Calculated properties

Q: What does r2SCAN meta-GGA give for monoclinic Cs2Rb2HFBr2 (P2/m)?
A: The effective mass of electrons is 1.05 m0.

Task: estimate the HISS result for VCr3S6 (R-3) (remark: not the ground state).
Answer: effective mass of electrons 0.63 m0

Q: What does HSE12 give for tetragonal LiCuSc$_{2}$S$_{4}$ (#121)?
A: The effective mass of electrons is 1.19 m0.

Q: What does DFT (PBEsol) give for orthorhombic Hg$_{3}$PbS$_{3}$Te (#31)?
A: The effective mass of electrons is 0.29 m0.

Task: estimate the r2SCAN+D3(BJ)-ATM result for HfSi2C3 (P3m1) (remark: doubtful).
Answer: effective mass of electrons 0.69 m0

Task: estimate the rVV10 result for Co2AsPO8 (P-1).
Answer: effective mass of electrons 1.05 m0

Q: What does HISS give for tetragonal MgCu$_{2}$SiSe$_{4}$ (#121)?
A: The effective mass of electrons is 0.19 m0.

Q: What does DFT-LDA give for monoclinic Ba$_{2}$ZnO$_{2}$Cl$_{2}$ (#12)?
A: The effective mass of electrons is 0.42 m0.

Task: estimate the r2SCAN meta-GGA result for tetragonal Al$_{4}$PAs$_{2}$Sb (#121).
Answer: effective mass of electrons 0.26 m0

Task: estimate the r2SCAN meta-GGA result for rhombohedral Cd$_{2}$Hg$_{2}$ZnS$_{5}$ (#160).
Answer: effective mass of electrons 0.09 m0

Task: estimate the DFT-LDA result for rhombohedral Ca$_{2}$AsPS$_{6}$ (#146).
Answer: effective mass of electrons 0.95 m0

Task: estimate the DFT (PBEsol) result for rhombohedral TiSi$_{3}$C$_{4}$ (#160).
Answer: effective mass of electrons 0.91 m0

Q: What does GFN1-xTB (tight binding) give for tetragonal Ag$_{2}$TeI$_{4}$ (#87)?
A: The effective mass of electrons is 0.64 m0.

Task: estimate the EV93 result for tetragonal MgBe$_{2}$ZnSe$_{4}$ (#111).
Answer: effective mass of electrons 0.25 m0

Q: What does HSE06 hybrid DFT give for orthorhombic Al$_{4}$InNAs$_{4}$ (#44)?
A: The effective mass of electrons is 0.14 m0.

Task: estimate the DFT (PBEsol) result for monoclinic Mg$_{2}$Sn$_{2}$Se$_{3}$Te (#8) (remark: doubtful: the gap is so narrow that the bands may be inverted).
Answer: effective mass of electrons 0.25 m0

Q: What does rVV10 give for orthorhombic InSbSe$_{3}$ (#36) (remark: doubtful: the gap is so narrow that the bands may be inverted)?
A: The effective mass of electrons is 0.22 m0.

Q: What does HSE12+SOC give for orthorhombic BaSr$_{3}$Bi$_{2}$O (#71)?
A: The effective mass of electrons is 0.22 m0.

Q: What does DFT (PBEsol) give for orthorhombic Rb$_{2}$PN$_{5}$ (#69)?
A: The effective mass of electrons is 1.05 m0.

Task: estimate the r2SCAN+D3(BJ)-ATM result for rhombohedral Sr$_{2}$AuO$_{2}$Br (#166).
Answer: effective mass of electrons 0.61 m0

Task: estimate the DFT-LDA result for orthorhombic LiTlBr$_{2}$ (#63).
Answer: effective mass of electrons 0.44 m0

Q: What does DFT-LDA give for cubic gold(I) nitride (#221) (remark: doubtful: the gap is so narrow that the bands may be inverted)?
A: The effective mass of electrons is 0.35 m0.

Task: estimate the DFT (PBEsol) result for AgGaGeO4 (I-4).
Answer: effective mass of electrons 0.30 m0

Task: estimate the vdW-DF-cx result for tetragonal LiIn$_{2}$AsS$_{2}$ (#119).
Answer: effective mass of electrons 0.10 m0

Task: estimate the DFT-LDA result for tetragonal GaAl$_{4}$Sb$_{5}$ (#119).
Answer: effective mass of electrons 0.16 m0

Q: What does rMS-RPBEl give for rhombohedral Sr$_{2}$AuP (#160)?
A: The effective mass of electrons is 0.44 m0.

Q: What does r2SCAN meta-GGA give for orthorhombic GaAlB$_{2}$As$_{4}$ (#38)?
A: The effective mass of electrons is 0.23 m0.

Q: What does r2SCAN meta-GGA give for trigonal LiSrCuF$_{6}$ (#149)?
A: The effective mass of electrons is 4.87 m0.

Q: What does HSE06 hybrid DFT give for tetragonal HgZnSn$_{2}$P$_{4}$ (#82)?
A: The effective mass of electrons is 0.07 m0.

Q: What does r2SCAN+D3(BJ)-ATM give for orthorhombic Rb$_{2}$PdO$_{2}$ (#36)?
A: The effective mass of electrons is 2.30 m0.

Task: estimate the r2SCAN meta-GGA result for Cd2HgZnS4 (Pmm2).
Answer: effective mass of electrons 0.13 m0

Task: estimate the r2SCAN+D3(BJ) result for Sr2CdMoO6 (I4/m).
Answer: effective mass of electrons 2.69 m0